Simulation summary

| formula | case | theory | remark | result |
|---|---|---|---|---|
| hydroxylated monoclinic HfO2(001) with 7.6 bridging OH per nm² | ordered monolayer of the aminosilane C8H21NSi (O-H* + R-SiMe2(NMe2) → O-SiMe2R* + HNMe2, R = butyl), 2.53 molecules per nm², 2 per cell | rev-vdW-DF2 | not checked against measurements | grafting energy per molecule from the vapour onto the ungrafted surface (favourable when negative) -0.98 eV; area-normalized reaction energy with respect to the uncoated substrate and the vapor (negative values favorable) -2.5 eV/nm² |
| gas-phase dissociative electron attachment e⁻ + NbCl4(OtBu) → NbCl3(OtBu) + Cl⁻ | - | PBE0-D3(BJ)//ωB97X-D3(BJ) | not checked against measurements | 0 K thermochemical threshold energy -0.31 eV |
| gas-phase reaction SiH2IN(CH3)2 + HI → SiHI2N(CH3)2 + H2 | - | ωB97X-D3(BJ) | - | d(Si–I) of the new bond in the first product 2.41 angstrom; Mayer's bond order for the new silicon-iodine bond in the first-listed product 1.16; first product's Hirshfeld charge on silicon 0.29 e; second-product H–H separation for the newly formed bond 0.76 angstrom; second-product Mayer bond order for the new H-H bond 1.00 |
| gaseous Rh(SiClF2)Cl2 | - | PW6B95-D3(BJ)//ωB97X-D3(BJ) | - | ΔE_ST (singlet minus triplet) 4.7 kJ mol⁻¹ |
| Si–N bond cleavage by H3PO4 together with H3O⁺ in the silicon nitride cluster model SiF3-N(SiH3)2 in aqueous solution | 3 further explicit waters, etchant at 1 mol/L, its parts already together, associative path | ωB97M-V/SMD//B3LYP-D4 | this method missed its lab check; ωB97M-V's Si-N barriers are far below those from measured etch rates | gas-phase electronic contribution to ΔG‡ at 25 °C -0.6 kJ mol⁻¹; continuum solvation contribution to the Gibbs energy of activation at 25 °C -24.0 kJ mol⁻¹; ZPE correction to the activation free energy at 25 °C 5.3 kJ mol⁻¹; thermal enthalpy contribution to the Gibbs free energy of activation at 25 °C -2.4 kJ mol⁻¹ |
| the aqueous cleavage of the Si-Si bond of SiH2-Si on an edge of a ten-atom cage cut from silicon and capped with H, as on a (100) face (a cluster model of silicon) by F⁻ with NH4⁺ | 3 further explicit waters, etchant at 1 mol/L, its parts already together, associative path | ωB97M-V/SMD//B3LYP-D4 | this method missed its lab check | gas-phase electronic contribution to ΔG‡ at 25 °C 93.9 kJ mol⁻¹; continuum solvation contribution to the Gibbs energy of activation at 25 °C -47.5 kJ mol⁻¹; ZPE correction to the activation free energy at 25 °C -4.1 kJ mol⁻¹; thermal enthalpy contribution to the Gibbs free energy of activation at 25 °C 1.0 kJ mol⁻¹; entropic component of the activation free energy (−TΔS, 25 °C) 53.3 kJ mol⁻¹ |
| gas-phase dissociation PtHMe(cod)⁺ → PtH(cod) + CH3⁺ | cod: 1,5-cyclooctadiene | ωB97M-V//ωB97X-D3(BJ) | not checked against measurements | ΔE_diss(0 K) 5.04 eV |
| addition reaction MoO2Br2 + HBr → MoO(OH)Br3 in the gas phase | - | PW6B95-D3(BJ)//ωB97X-D3(BJ) | not checked against measurements; part of the path wasn't followed, so the barrier may be higher | enthalpy of activation at 298 K (singlet pathway, from separated reactants) 51.8 kJ mol⁻¹ |